Within r²SCAN ΔSCF on r²SCAN+rVV10 geometries, a C atom (in a molecule with no bond to the surface; bonded to 2 H, O and C; C-O 1.44 Å, C-C 1.51 Å) of intact adsorbed (3-aminopropyl)triethoxysilane on amorphous SiO2 surface with OH at an areal density of 4.1 nm⁻² (adsorption density 0.69 nm⁻²) (remark: its lab check passed, but had no case like this; one small patch, and a learned potential made the glass; the surface is metastable, as it has a lower form) is found to have a core-level C 1s binding energy (from the vacuum level of the adsorbate-free surface, calibrated to one measured line) of 291.91 eV.

An ordered monolayer of the carboxylic acid C12H24O2 (R-COOH → RCOO* + H*, R = undecyl, H* on a surface anion) on bare monoclinic HfO2(001) (2.53 molecules per nm², 2 per cell) was studied in rev-vdW-DF2 (remark: this kind of calculation missed its lab check; includes a rearrangement of the surface), where its monolayer thickness (from the uncoated surface's top atom to the molecules', not counting H) equals 8.1 Å.

Within r²SCAN, substitutional N on the O site in amorphous In-Zn-O (In:Zn = 1:5) (O site originally coordinated by three Zn at 1.96, 1.98 and 2.00 Å and one In at 2.23 Å) (remark: a learned potential made the glass; not checked against measurements, and a related check on crystals missed; a single hole may be bound too weakly; one site in one model; in a larger cell the conduction band may take its electrons; the holes would rather be in the valence band) is found to have an effective correlation energy U of 0.67 eV.

Ge-O bond cleavage in GeH3-OH by HF in aqueous solution (3 additional explicit water molecules, 1 M etchant, associative mechanism) was studied in PBE0-D3(BJ)/SMD//B3LYP-D4 (remark: this method missed its lab check; no saddle was found, so a constrained structure stands in for it), where its Gibbs energy of the third transition state relative to the separated reactants (Ge-O breaks, 25 °C) equals 16.9 kJ/mol.

Within B2GP-PLYP-D3(BJ)//ωB97X-D3(BJ), the gas-phase ion-pair formation e⁻ + Ru(EtCp)Me(CO)2 → RuMe(CO)2⁺ + EtCp⁻ + e⁻ (remark: not checked against measurements) is found to have a thermochemical threshold energy at 0 K of 10.09 eV.

Mo(CH2CHCHCH2)3 on Mo(110) was studied in detailed balance with unit sticking on RPBE//rev-vdW-DF2 (remark: the same calculation in rev-vdW-DF2 missed its lab check on binding energies; some starts fell apart, so it may be short-lived), where its log10 of the desorption rate constant in s⁻¹ (200 °C) equals -16.6, its log10 of the desorption rate constant in s⁻¹ (300 °C) equals -10.4 and its log10 of the desorption rate constant in s⁻¹ (400 °C) equals -6.1.

1.3×10²¹ cm⁻³ Al-doped SiC (polytype 4H, P63mc, C-site dopant fraction 2.78%) (neutral dopants periodically arranged on quasi-cubic sites (4 Si neighbors, symmetry 3m), undoped lattice constants from r2SCAN, SOC omitted) was studied in HSE06 on r²SCAN geometries (remark: not checked against measurements; another form is close in energy, and other methods may prefer it), where its computed mean energy of the lowest majority-spin impurity band in the gap (above the valence band edge) equals 0.61 eV, its computed bottom of the lowest majority-spin impurity band in the gap (above the valence band edge) equals 0.44 eV, its computed top of the lowest majority-spin impurity band in the gap (above the valence band edge) equals 1.19 eV, its filling of the lowest majority-spin impurity band in the gap equals 100 %, its share on Al of the lowest majority-spin impurity band in the gap equals 22 % and its share on Al's neighbors of the lowest majority-spin impurity band in the gap equals 33 %.

Within PBEsol, Cl_i at the pure edge dislocation, b = (1/2)⟨110⟩, in Cu (Fm-3m) (b = 1/2⟨110⟩, line direction ⟨112⟩, slip plane (111), defect spacing of 8.7 Å along the line) is found to have a distance from Cl to its nearest atom (in the bulk) of 2.1 Å and a Löwdin charge of Cl (in the bulk) of -0.29 e.

the reaction SiH3Cl* → SiH3* + Cl* on Si-terminated NiSi2(111) precovered with 3.3 (EtCp) per nm² (A = 1.54 nm²) was studied in rev-vdW-DF2 (remark: this method missed its lab check on clean surfaces' barriers; the layer has a lower arrangement that the search missed; the barrier may be too high, as the path starts above the reactants' lowest state; the surface itself rearranges; the search may have missed a lower arrangement of the layer; the clean surface's cell may differ in width), where its energy of the transition state less that on the clean surface, both relative to the gas equals 0.90 eV.

the Al(CH2CHCH2)(C2H5)* fragmentation step giving Al(CH2CHCH2)* + C2H5* on a NiAl(110) slab with an Al/Ni mixed termination was studied in rev-vdW-DF2, where its Al-C distance in the transition state (breaking bond) equals 2.64 Å, its magnitude of the transition state's imaginary frequency (rigid slab) equals 154 cm-1, its net Bader charge on the adsorbate in the transition state equals 0.13 e and its zero-point correction to the forward barrier equals -0.03 eV.

Within HSE06 on r²SCAN geometries, a Ga atom (bonded to 4 O; 2.77 Å from the defect) at an O vacancy (charge 0; the missing O was bonded to 3 Ga; nearest metals Ga at 1.6 Å, Ga at 1.7 Å, Ga at 2.4 Å, Ga at 2.8 Å and Zn at 3.1 Å) in a-GaZnO (Ga:Zn = 2:1) (remark: such values missed their lab check; a learned potential made the glass; includes a lasting rearrangement of the glass) is found to have a quadrupole coupling C_Q of ⁷¹Ga of 24.5 MHz.

Within a collision-limit estimate on r²SCAN-D4//PBE0-D3(BJ), the gas-phase reaction RhH(PF3)4 → RhH(PF3)3 + PF3 (remark: not checked against measurements) is found to have a log10 of an upper bound on the high-pressure rate constant in s⁻¹ (200 °C) of 4.8, a log10 of an upper bound on the high-pressure rate constant in s⁻¹ (300 °C) of 7.6 and a log10 of an upper bound on the high-pressure rate constant in s⁻¹ (400 °C) of 9.5.

Within optB88-vdW//rev-vdW-DF2, the SiH2N(C(CH3)(NCH3))(CH3) surface species on ruthenium (0001) (remark: the same calculation in rev-vdW-DF2 missed its lab check; some starts fell apart, so it may be short-lived) is found to have a formation energy (against CH4(g), NH3(g), SiH4(g) and H2(g)) of 0.68 eV.

the gas-phase dissociation GeMe3(CH2tBu)⁺ → GeMe2(CH2tBu) + CH3⁺ was studied in ωB97M-V//ωB97X-D3(BJ) (remark: not checked against measurements), where its dissociation energy at 0 K equals 4.69 eV.

dissociation of adsorbed SiHBr2 into SiHBr* and Br* on Si-terminated TaSi2(10-12) was studied in harmonic transition-state theory on rev-vdW-DF2 (remark: this method missed its lab check on barriers; the surface itself rearranges; no saddle was found on the path), where its log10 of the backward rate constant in s⁻¹ (300 °C, per site at unit coverages) equals 6.3.

Within r²SCAN+rVV10, TiO2 in the rutile structure with Al on 2 of the Ti sites and 1 O site left vacant in 8 formula units (lowest arrangement found, (110) film strained 50% of the way to the lattice of RuO2, space group Cm) (remark: not checked against measurements) is found to have a share of O in the valence band edge of 0.98, a share of Ti in the conduction band edge of 0.90 and a share of O in the conduction band edge of 0.09.